Task: estimate the PBE0-D3(BJ) on r²SCAN+rVV10 geometries result for the reaction Zn-O + HCl → Zn-Cl + H-O of one molecule with one Zn-O bond in amorphous phase of ZnSnO3 (at a single typical bond 1.93 Å long, where the attacked zinc has 4 Zn–O bonds and the leaving oxygen has 3 O–Zn and 1 O–Sn bonds, the reacting one at 110°, 119° and 126° to the others) (remark: a learned potential made the glass).
Answer: calculated band gap Eg at Γ of the pristine host (no molecule present) 3.16 eV

Task: estimate the r²SCAN+rVV10 result for O3/c(2×2)-Cl/Cu(100), θ(Cl) = 0.5 ML in fourfold hollow sites (coverage 0.99 per nm², reacted: split into O2 (unbound) and O (on Cu), 1 O-O bond opened) (remark: not checked against measurements; other products may be lower).
Answer: energy of reactive adsorption from the gas phase, negative for exothermic adsorption -1.50 eV

Task: estimate the DFT-LDA result for Y-doped polar orthorhombic HfO2 (Pca2₁) with Y on 12.5% of cation sites, compensating vacancies on 3.12% of O sites, and the dopants filling adjacent cation planes normal to b in turn (Hf28Y4O62 supercell, zero stress).
Answer: εr^S (static, mean) 22.0, clamped static relative permittivity along a (long axis) 19.6, ε22(0), electronic plus ionic, at fixed strain 22.6 and static dielectric constant parallel to the polarization axis c at constant strain 23.8

Q: What does PBEsol on HSE06 geometries give for the Mg_Al–Zn_Al pair in corundum (aluminum(III) oxide) (charge +1, spin 3/2, about C1 symmetry, nucleus: O with 3 Al at 1.88 to 1.99 Å and 1 Zn at 2.07 Å, 4.72 Å from the atom with the most spin)?
A: The isotropic ¹⁷O hyperfine constant A_iso is -6.49 MHz, the ¹⁷O anisotropic HFCC A_aniso (A∥ = A_iso + 2A_aniso) is -11.7 MHz, the eQV_zz/h at the ¹⁷O nucleus is -3.69 MHz and the atomic spin population (Voronoi partitioning) is 0.222 electrons.

Q: What does r²SCAN+rVV10 give for AlN:Zn,Hf (8.33 and 8.33 cat%, respectively), layered hexagonal structure with the layers fixed flat (wz (0001) in-plane lattice, ε∥ = +2%, 1 SQS, Al40Zn4Hf4N48) (remark: not checked against measurements)?
A: The lattice constant a is 3.225 Å and the lattice constant c is 4.415 Å.

Q: What does r²SCAN-D4/SMD//B3LYP-D4 with no outer waters give for the aqueous conversion of [Bi(CH3N5)(OH)2(H2O)3]⁺ (distorted octahedral, singlet, ligand bound by 1 ring N, protonated at ring N) to [Bi(CH3N5)(OH)2(H2O)2]⁺ (square pyramidal, singlet, ligand bound by 1 ring N, protonated at ring N) (balanced by liquid water; ligand, in any protonation state: 5-aminotetrazolate) (remark: not checked against measurements)?
A: The Gibbs energy change under standard-state conditions at 25 °C is -11.5 kJ mol⁻¹.

Task: estimate the optB88-vdW//rev-vdW-DF2 result for the reaction Rh(Me-amd)(CO)2* → Rh(Me-amd)(CO)* + CO* on Rh(111) precovered with 10.2 H per nm² (1.57 nm² cell, Me-amd: N,N'-dimethylacetamidinate) (remark: the same calculation in rev-vdW-DF2 missed its lab check on clean surfaces' barriers; a ligand is bound by another atom than usual).
Answer: ETS − EIS, with the adsorbed reactant as initial state 0.08 eV

Task: estimate the finite-field PBEsol result for those unreacted S-H bonds that were held in place (4 per cell) around the step S-H* + HfCl4 → S-HfCl3* + HCl on (110) face of zinc-blende ZnS covered with one H2S per outermost zinc atom, with one in three molecules dissociated into SH and H (slab model with a cell area of 1.2 nm²) (remark: not checked against measurements; each bond is taken as a local mode).
Answer: total IR int. of their str. modes (before step, out-of-plane E-field) 32 km/mol

Task: estimate the r2SCAN meta-GGA result for an O vacancy with added NH near the interface of monoclinic HfO2(001) on amorphous SiO2 (0.7 Å into the monoclinic HfO2 from interface 1) (remark: one site in one model; the passivant doesn't stay bonded at the defect; the defect moves or rebonds away from this site; not checked against measurements).
Answer: binding energy (positive if bound) relative to a free NH radical (Fermi level at the VBM of monoclinic HfO2) 3.25 eV

Task: estimate the RPBE//r²SCAN+rVV10 result for the etch step (*N)2(*NH)Si(NH2) + HF(g) + NH3(g) → (*N)(*NH)SiF(NH2) + *NH + NH3(g) (HF breaking the Si-N back bond (to *N), with NH3 as the proton's relay) on a-Si3N4 surface at coverages of 4.3 nm⁻² for NH2 and 4.3 nm⁻² for NH (Si site with initial Si-N bond lengths of 1.71, 1.71, 1.81 and 1.85 Å, cleavage of the 1.81 Å bond, 1.16 nm² surface cell) (remark: not checked against measurements; one patch of a glass that a learned potential made; one site of one small amorphous model; the surface is metastable, as it has a lower form).
Answer: reaction energy ΔE at the most favourable site found (isolated reactants to isolated products) -1.77 eV

Q: What does HSE06 hybrid DFT give for Mo migration by the interstitial mechanism in zinc-blende GaAs (F-43m) (path: the lowest for long-range travel, charge +2) (remark: a change of spin could lower the barrier; the same calculation in r2SCAN missed its lab check)?
A: The pressure derivative of the migration barrier, dE_m/dP is 15.3 Å³, the minimum ∂Em/∂ε_biax over orientations, (001) plane, tensile strain positive is -88 meV/%, the rate of change of the diffusion barrier with equibiaxial tensile strain in the (001) plane, highest value over orientations is -62 meV/%, the minimum strain derivative of the migration barrier over orientations, uniaxial stress along [110] (tensile strain positive) is -47 meV/% and the max. dE_m/dε over orientations (uniaxial stress ∥ [110], tensile ε > 0) is -14 meV/%.

Q: What does r²SCAN+rVV10 give for the etch step *NiBr + *Br → NiBr2(g) (the Ni is an adatom, and takes Br from the terrace) on NiAl(110) with 4.3 Br per nm² on its terrace (in-plane supercell area: 0.92 nm2) (remark: not checked against measurements; a structure isn't fully relaxed)?
A: The ΔE‡ is 0.16 eV and the Ea,rev (from the adsorbed products) is 0.09 eV.

Task: estimate the r²SCAN+rVV10 result for the ligand transfer F* + Al(C2H5)3 → C2H5* + AlF(C2H5)2, which hands C2H5 to a top Si atom (originally bonded to 3 O and 1 F) on amorphous SiO2 with 4.1 F per nm² (1.45 nm² cell) (remark: not checked against measurements; one patch of a glass that a learned potential made; the surface is metastable, as it has a lower form).
Answer: adsorption energy E_ads prior to reaction, with negative values for exothermic adsorption -0.74 eV, reaction energy from the separated reactants to the separated products -0.78 eV, reaction energy before product desorption, relative to the separated reactants -1.19 eV and desorption energy of the gaseous reaction product 0.41 eV

Q: What does BEEF-vdW on rev-vdW-DF2 geometries give for an ordered monolayer of the carboxylic acid C12H24O2 (R-COOH → RCOO* + ½ H2, R = undecyl) on clean tungsten (110) surface (Γ = 4.04 molecules nm⁻², 2/cell) (remark: this kind of calculation missed its lab check; such changes were mostly too negative; a carboxylate has bent over, and binds through its carbon too)?
A: The ΔWF upon coating is -1.44 eV.

Q: What does r2SCAN meta-GGA give for Ni dissolved interstitially in a-SiCN:H with 21% H (q = +2, average of the lowest-energy sites of the cells) (remark: the glass is a bond-switching model; the guest binds to a flaw of the glass in some cells)?
A: The Bader charge of Ni is 0.21 e and the net spin magnetization is 0.0 μ_B.

Task: estimate the r²SCAN with semicore states result for a Zn atom (bonded to 5 O at 2.01 to 2.19 Å) in non-crystalline In-Zn oxide of metal composition In:Zn = 5:1 (quenched, defect-free, sample ID 5) (remark: such values missed their lab check; a learned potential made the glass).
Answer: ⁶⁷Zn NQCC (C_Q) -9.6 MHz

Task: estimate the spin-polarized r²SCAN+rVV10 on geometries relaxed without spin result for an orthorhombic (Pca2_1) Hf0.5Zr0.5O2(001) ferroelectric capacitor with Ti-terminated TiN(111) electrodes at zero bias (8 cation planes thick, ordered alloy, rock-salt TiN strained to fit the film, abrupt single-domain model, polarization counted from cubic fluorite, with Nb in place of all the outermost cations and 1/2 O added for each outermost cation at its top interface, at the bottom electrode) (remark: the same calculation in r2SCAN+rVV10 missed its lab check; includes any change in the interface's bonding).
Answer: electron barrier change ΔΦn upon polarization switching (away from the electrode minus toward it) 0.61 eV

Task: estimate the HSE06 hybrid DFT result for the Ge_Al–Zr_Al pair in aluminium nitride (charge -1, spin 1/2, about Cs symmetry, nucleus: Zr with 4 N at 2.01 to 2.28 Å and 1 Ge at 2.60 Å, part of the defect and with the most spin) (remark: hardly checked against measurements for such a metal; much of the isotropic part may be the PAW potential's error; the isotropic part is numerically unsure by about 3 MHz; the orbital term is left out, and may be large; the isotropic part lacks core polarization).
Answer: smallest-magnitude principal value of the ⁹¹Zr hyperfine tensor 41.4 MHz, zirconium-91 principal hyperfine coupling (intermediate in magnitude) 43.5 MHz and ⁹¹Zr hyperfine interaction tensor eigenvalue of greatest magnitude 83.5 MHz

Q: What does binary-encounter-Bethe (BEB) theory on G0W0 levels//ωB97X-D3(BJ) give for gaseous GeMeI (name: iodo(methyl)germanium) (remark: not checked against measurements)?
A: The Maxwellian-averaged ionization rate coefficient at an electron temperature of 2 eV is 8.3e-16 m³/s, the Maxwellian-averaged ionization rate coefficient at an electron temperature of 3 eV is 5.4e-15 m³/s, the Maxwellian-averaged ionization rate coefficient at an electron temperature of 5 eV is 2.8e-14 m³/s and the Maxwellian-averaged ionization rate coefficient at an electron temperature of 10 eV is 1.2e-13 m³/s.

Q: What does DD-PBE0 on HSE06 geometries give for the In_Ga–Mn_Ga pair in gallium mononitride (charge -1, spin 5/2, about Cs symmetry, nucleus: Mn with 4 N at 2.06 to 2.07 Å, part of the defect and with the most spin)?
A: The atomic spin population (Voronoi partitioning) is 4.515 electrons.

Q: What does harmonic transition-state theory on rev-vdW-DF2 give for the reaction Ru(CH3)Cp(CO)2* → Ru(CH2)Cp(CO)2* + H* on Ru(0001) precovered with 7.5 NH per nm² (periodic surface cell of 1.59 square nanometres) (remark: this method missed its lab check on clean surfaces' barriers; the layer has a lower arrangement that the search missed; may be too fast, as any rise to the separated fragments isn't counted)?
A: The log10 k_fwd (s⁻¹) at 200 °C is 3.0, the log10 k_fwd (s⁻¹) at 300 °C is 4.6, the log10 k_fwd (s⁻¹) at 400 °C is 5.8 and the log10 of the reactive sticking probability at 300 °C, assuming no blocking by the layer is 0.0.

Q: What does PBEsol on HSE06 geometries give for the P_C–Ti_Si pair in 4H-carborundum (4H polytype, charge 0, spin 1/2, on the quasi-cubic site of C and the quasi-cubic site of Si, about Cs symmetry, nucleus: C with 3 Si at 1.83 to 1.84 Å and 1 Ti at 2.04 Å, 2.04 Å from the atom with the most spin, mean of 2 alike) (remark: not fully relaxed)?
A: The isotropic ¹³C hyperfine coupling constant is -5.36 MHz, the dipolar part of the ¹³C hyperfine interaction, (A∥ − A_iso)/2 is 2.60 MHz and the atomic spin population (Voronoi partitioning) is 0.031 electrons.

Q: What does r²SCAN + transition-state theory with a kT/h prefactor give for an O vacancy near the interface of SiO2-on-Si(001) (structure model 3) (0.9 Å into the Si from interface 1, total charge 0, reaction: Si-Si + H2O → Si-OH + H-Si) (remark: one path at one site in one model; the bonds that change differ from those named; the reactants have a lower arrangement; not checked against measurements)?
A: The log10 of the ZPE-corrected forward rate constant in s⁻¹ at 125 °C is 9.4 and the log10 of the ZPE-corrected forward rate constant in s⁻¹ at 400 °C is 11.1.

Task: estimate the r2SCAN meta-GGA result for the Sb_Zn defect in cubic MgZn3Se4 (P-43m) (chemically ordered alloy).
Answer: dNN(Sb–Zn) at q = -1 2.64 Å and magnitude of the Sb displacement from its lattice site for defect charge -1 0.80 Å

Task: estimate the DFT (PBEsol) result for the Ta_i defect in indium monophosphide (in the most stable geometry along its diffusion pathway) (remark: the same calculation in r2SCAN missed its lab check).
Answer: relaxation volume (charge state +4, electron reservoir at the VBM) 33.4 Å³ and relaxation volume of the defect with charge +4, electron chemical potential at the CBM 84.8 Å³

Q: What does r²SCAN+rVV10 + transition-state theory with a kT/h prefactor give for a Si dangling bond (backed by two Si and one Ge, a centre of the Pb family) near the interface of SiO2/Si0.75Ge0.25(001) strained to Si (0.9 Å into the Si0.75Ge0.25 from interface 1, total charge 0, reaction: Si-H + H2S → Si-SH + H2) (remark: one path at one site in one model; the products have a lower arrangement; not checked against measurements)?
A: The log10 of the ZPE-corrected reverse rate constant in s⁻¹ at 125 °C is 0.6 and the log10 of the ZPE-corrected reverse rate constant in s⁻¹ at 400 °C is 5.9.

Task: estimate the LC-ωPBE-D3(BJ)/SMD//B3LYP-D4 result for the reaction HBr + Cd(OH)(TeH)(H2O)2 → CdBr(OH)(H2O)2 + TeH2 in aqueous solution (in pure water, 1 M undissociated molecules, continuum solvation only) (remark: checked against only a few measurements).
Answer: ΔG of reaction (25 °C) -32.7 kJ mol⁻¹

Q: What does r²SCAN with half a core hole give for an O atom (neighbours Zn at 1.98 Å (which has 4 O), Zn at 2.10 Å (4 O), In at 2.11 Å (5 O), In at 2.15 Å (5 O)) in amorphous In-Zn oxide (In:Zn = 1:2) (defect-free, quenched sample 6, 1 eV broadening, energy scale calibrated to ZnO's measured peak) (remark: such values missed their lab check; a learned potential made the glass)?
A: The oxygen K-edge XAS onset (0.25 Mb cross-section threshold) is 531.61 eV, the O K-edge XAS centroid (528–548 eV) is 538.42 eV, the O K-edge XAS peak position (1st of 2 peaks) is 534.5 eV and the O K-edge photoabsorption peak location (no. 2 of 2) is 538.3 eV.

Task: estimate the RPBE on r²SCAN geometries result for beryllium diffusion by exchange with a vacancy in hexagonal niobium diboride (P6/mmm) (replacing niobium, with a niobium-site vacancy as its partner) (remark: not checked against measurements; activation energies built on it missed their lab check).
Answer: in-plane migration barrier, (001) plane 5.06 eV, upper bound on the migration barrier for three-dimensional diffusion 6.97 eV and highest saddle-point energy for solute jumps, relative to the most stable solute–vacancy pair 5.06 eV

Task: estimate the harmonic transition-state theory on RPBE//rev-vdW-DF2 result for the reaction Si3H8* → SiH3SiHSiH3* + H* on Ni/Si-terminated NiSi(111) precovered with 1.7 CH2CHCH2 per nm² (1.16 nm² cell) (remark: getting through the layer probably has a higher barrier; the reactant is unbound in this method, so this means little).
Answer: log10 k_fwd (s⁻¹) at 200 °C 8.9, log10 k_fwd (s⁻¹) at 300 °C 9.4 and log10 k_fwd (s⁻¹) at 400 °C 9.7

Task: estimate the RPBE on r²SCAN geometries result for an extra Nb atom in amorphous TaN (relaxed from the largest voids, mean over sites) (remark: the same calculation in r2SCAN missed its lab check; a learned potential made the glass; other atoms move most in some hops; an estimate, as the glass settled further at some sites; single hops understate the barrier to diffusion).
Answer: solution energy at the saddle point of the lowest-barrier hop, relative to bulk Nb 2.56 eV

Q: What does r²SCAN with semicore states give for an O atom (bonded to 3 In at 2.07 to 2.08 Å) in non-crystalline In-Zn oxide of metal composition In:Zn = 2:1 (quenched, defect-free, sample ID 5) (remark: such values missed their lab check; a learned potential made the glass)?
A: The ¹⁷O QCC (C_Q) is 3.49 MHz.